{"compound": "N replacing O near the interface of an amorphous HfO2 layer on amorphous In2O3", "system": "in the amorphous In2O3, 5.5 Å away from interface 1", "method": "r2SCAN meta-GGA", "remark": "one site in one model; a metastable level in HSE06; the glass itself may hold the carrier; includes a wider rearrangement of the stack; a lower state of another sort isn't counted; an unsure charge correction; the same calculation in HSE06 missed its lab check", "Et − Ev (+6/+5), a-In2O3 [eV]": 0.21}